First-principles data

Fe5Ir6Ga (space group Cmmm), 193Ir Mössbauer spectrum by DFT-r2SCAN → ⟨δ⟩ relative to Ir metal -0.20 mm/s
Nb2CoIrSn2 (space group Pm, monoclinic), Mössbauer hyperfine parameters of 193Ir by DFT-r2SCAN → ⟨δ⟩ relative to Ir metal 1.19 mm/s